Simulation summary

formula & space group & case & method & remark & net spin on the atom (in its Voronoi cell) [electrons] \\
\hline
monoclinic HfO2 & P21/c & S on O's site next to Sr on Hf's site, charge +1, spin 1/2, on the O site with 3 Hf at a mean 2.08 Å, about C1 symmetry, nucleus: Hf with 7 O at 2.09 to 2.25 Å and 1 S at 2.57 Å, 2.57 Å from the atom with the most spin & PBEsol on HSE06 geometries & this charge is never the stable one & 0.003 \\